formula & symmetry & case & theory & computed band gap [eV] \\
\hline
TiSiO4 & Cmmm & - & TASK & 1.93 \\
Ti2Ge5C7 & R3m & (0001) plane strained biaxially by -2.4% & GFN1-xTB (tight binding) & 0.77 \\